Formula, Symmetry, Case, Method, Remark, Workfunction [eV]
tetragonal HfZn8, I4/mmm, "(100)-oriented surface, 8.3 Å slab", vdW-DF-C09, -, 4.0
B11 TiAu, -, "(100)-oriented surface, 6.6 Å slab", MS-B86bl, -, 3.6
tetragonal YbNi2Ge2, I4/mmm, "(100)-oriented surface, 4.0 Å slab", r²SCAN, -, 4.2
orthorhombic TiPt2, Immm, "(010)-oriented surface, 11.3 Å slab", HSE03+SOC, -, 4.6
TiPt5, -, "slab model of the (100) surface, around 10 angstroms thick, outermost platinum swapped out for iridium", PBEsol, -, 5.3
orthorhombic CoPd2, Immm, "(001)-oriented surface, 16.2 Å slab", r²SCAN, -, 4.5
MgSc3In2, -, "slab model of the (110) surface, around 8 angstroms thick, outermost indium swapped out for gallium", HSEsol, -, 3.8
Fe4Co3, -, "slab model of the (001) surface, ~10 Å thick ({100} of the parent cubic lattice)", PBEsol, -, 4.1
TiPtAu, -, "slab model of the (001) surface, thickness t ≈ 8 Å (ordered-cell indices), Zn substitution at the outermost Au sites", HSE06, doubtful, 4.4
Y2ScN3, P-3m1, "(11-20) surface, 5.0 Å film", SOGGA, -, 2.9
Zr2TiTe6, -, "neutral Te vacancy (next to 2 Ti and 1 Zr) in a sheet, 27-atom cell", r2SCAN+SOC, -, 4.8
La8AgSn2, C2/m, "(010) surface, 8.0 Å film", r2SCAN+rVV10, -, 3.1
cubic Mn2FeAs, F-43m, "(110)-oriented surface, 8.0 Å slab", PBEsol, doubtful, 4.5
Ba3Ca, -, "slab model of the (110) surface, ~14 Å thick", vdW-DF3-opt1, -, 2.6
cubic NbRhCoGa, F-43m, "(110)-oriented surface, 6.4 Å slab", BEEF-vdW, -, 4.5
rhombohedral Mg4NiCu2, R-3m, "(0001)-oriented surface, 14.0 Å slab", r²SCAN, -, 3.4
Y3Rh2Sn, -, "slab model of the (101) surface, thickness t ≈ 10 Å (ordered-cell indices), Pt substitution at the outermost Rh sites", HSEsol, -, 3.7
Ti4C2PSe, P-6m2, "(11-20) surface, 6.4 Å film", r²SCAN, -, 4.3
MgSc3Pd2, -, "slab model of the (110) surface, around 12 angstroms thick, outermost magnesium swapped out for zinc", PBEsol, -, 3.6
monoclinic Mg2PdAu8, C2/m, "(110)-oriented surface, 11.6 Å slab", mBEEF, -, 4.6
monoclinic Y2Rh2Zn, C2/c, "(100)-oriented surface, 19.1 Å slab", r²SCAN, -, 3.3
orthorhombic Au6Ag5Cu, Immm, "(001)-oriented surface, 18.2 Å slab", r²SCAN, -, 4.6
Nb2WSi2, P4/mbm, "(100) surface, 13.1 Å film", WC, -, 4.2
NbMoSe4, -, "neutral missing Nb atom in a sheet, 36-atom simulation cell", rMS-RPBEl, -, 5.1